DFT results

GGA-PBEsol run on Lu2AuCu [Pmc21] finished: bulk modulus K = 92 GPa
r2SCAN meta-GGA run on pilsenite (Bi4Te3), Au on the Bi site (Au_{Bi}) (6-fold site), 1/16 substitution (remark: doubtful) finished: lattice constant c = 43.52 Å
WC run on ordered AlP0.6As0.4 [C2], neutral As-site vacancy (V_{As}), 30-atom host supercell finished: net spin magnetisation per cell = 0.988 μB, maximum local spin moment = 0.051 μB
r2SCAN+rVV10 run on scheelite-type HfGeO4, Mn on the Ge site (Mn_{Ge}), 1/4 substitution finished: net spin magnetisation per cell = 3 μB, maximum local spin moment = 2.506 μB
GGA-PBEsol run on Ag2CdGeS4 [I-4] finished: E_form = -0.35 eV/atom
r2SCAN+rVV10 run on PbAt2 [R-3m], 2D sheet, 2L finished: cleaving energy = 0.21 J/m²
HSE12s run on Pd4Au3Sn (1 0 0) [I4/mmm], thickness t = 4.2 Å finished: theoretical energy gap = 0.00 eV
GGA-PBEsol run on KCuSi2 [P4/mmm] finished: theoretical energy gap = 0.16 eV
r2SCAN+SOC run on SrPt2ZnIn [I-4m2], neutral In on the Sr site (In_{Sr}), 25-atom host supercell finished: density of electronic states g(E) within roughly 0.4 eV on either side of the Fermi level = 0.406 states/eV per atom
optB88-vdW run on Ni3Ti-type TiPt3 (0001), thickness t = 15.7 Å (remark: doubtful: it includes the strain energy of another functional's geometry) finished: surface formation energy = 2.03 J/m²
r2SCAN+D3(BJ) run on H3SBr [R3m] (remark: doubtful: it relaxed to a cell whose proportions differ from the given one's by over 8%) finished: G_H = 8.96 GPa, VRH-averaged elastic modulus E = 23.03 GPa, single-crystal elastic constant C11 = 42.59 GPa, single-crystal elastic constant C12 = 15.57 GPa, single-crystal elastic constant C13 = 13.22 GPa, single-crystal elastic constant C33 = 15.44 GPa
GGA-PBEsol run on SnS2 [I41/amd], C on the S site (C_{S}), 1/16 substitution finished: ΔE_sub = 5.24 eV
r2SCAN+D3(BJ) run on HfSi2C3 [Imm2], (100) surface, 6.4 Å film finished: theoretical energy gap = 1.25 eV
BLYP run on GaSF, Cd on the Ga site (Cd_{Ga}) in a sheet, 1/12 substitution finished: net spin magnetisation per cell = 1 μB, maximum local spin moment = 0.240 μB
GGA-PBEsol run on Ba3Sn5 [Cmcm], Ca on the Ba site (Ca_{Ba}) (10-fold site), 1/12 substitution finished: ΔE_sub = 0.61 eV
PET-OMat-S (machine-learned potential) run on Ti2MoAl3 (1 0 0) [Cmmm], thickness t = 8.1 Å finished: surface formation energy = 1.60 J/m²
r2SCAN+rVV10 run on Ti2Ni3Si4 [Cmce] finished: volume = 12.3 Å³/atom
r2SCAN+D3(BJ) run on HfZr2S6 [P-31m] finished: theoretical E_g^dir = 1.871 eV
HSE06 hybrid DFT run on Be6NiZn (11-20) [R-3m], thickness t = 7.3 Å finished: theoretical energy gap = 0.00 eV
r2SCAN meta-GGA run on TiCu2 [Fd-3m], vanadium on the Ti site, 1/8 substitution finished: a-axis lattice constant = 6.848 Å, avg. dopant–NN distance (16 neighbors) = 2.859 Å, atomic volume change ΔΩ/Ω_0 = -0.821 %
HSE06 hybrid DFT run on Cs2Mo3As3 [P-6m2], Al substituting for As (site 2 of 2), 1 in 12 finished: density of electronic states g(E) within roughly 0.4 eV on either side of the Fermi level = 0.383 states/eV per atom
PET-OMat-S (machine-learned potential) run on Cu2ZnCdGa2S6 [P1] finished: isotropic aggregate V_S = 2.625 km/s, θ_D^el = 320.0 K
rev-vdW-DF2 run on Hf2TiS4Se2 [P-3m1] finished: E_form = -1.49 eV/atom
GGA-PBEsol run on Hf2ZrN [Cmmm], B substituting for N, 1 in 9 finished: density of electronic states g(E) within roughly 0.4 eV on either side of the Fermi level = 0.604 states/eV per atom
SOGGA run on TaMnB4 [P6/mmm] finished: density of electronic states g(E) within roughly 0.4 eV on either side of the Fermi level = 0.293 states/eV per atom, maximum local spin moment = 2.011 μB
PET-MAD-S 1.6 (machine-learned potential) run on Cd3HgSn2Si2P8 [C2] finished: E_form = -0.15 eV/atom
HSE06 hybrid DFT run on Ge2ZrF8 [C2/m], Cl on the F site (Cl_{F}) (site 3 of 3), 1/32 substitution (remark: doubtful: the cells may differ in a second way, such as a distortion that only some of them made, so their differences needn't come from the stated change) finished: theoretical max. energy gap near E_F = 5.535 eV, theoretical energy gap between occupied and unoccupied states = 5.535 eV
HSE06 hybrid DFT run on Si11C3 [Cm] finished: density of electronic states g(E) within roughly 0.4 eV on either side of the Fermi level = 0.069 states/eV per atom
r2SCAN+SOC run on C14 Laves phase TaV2 finished: density of electronic states g(E) within roughly 0.4 eV on either side of the Fermi level = 0.951 states/eV per atom
HSE06 hybrid DFT run on MgHf2Pd9 [P4/mmm], Zn on the Pd site (Zn_{Pd}) (site 2 of 4), 1/18 substitution finished: ΔE_sub = 0.37 eV
GGA-PBEsol run on KHgS [C2/m] finished: volume = 27.5 Å³/atom
GGA-PBEsol run on RbCl2F [P4/mmm] finished: single-crystal elastic constant C11 = 29.47 GPa, single-crystal elastic constant C12 = 12.59 GPa, single-crystal elastic constant C13 = 5.84 GPa, single-crystal elastic constant C33 = 92.32 GPa, single-crystal elastic constant C44 = -0.24 GPa